Ba₃SrY₈Cu₄O₂₀ [Pm]; r2SCAN+U; modulus of rigidity (G) 69 GPa; modulus of elasticity in tension 176 GPa
GaSn₂Bi [R3m]; r2SCAN+rVV10; modulus of rigidity (G) 23 GPa; modulus of elasticity in tension 59 GPa
TaPd₂ [Immm]; DFT (r2SCAN); modulus of rigidity (G) 78 GPa; modulus of elasticity in tension 209 GPa
Ca₂IrO₅ [Pnma]; DFT (r2SCAN); modulus of rigidity (G) 50 GPa; modulus of elasticity in tension 128 GPa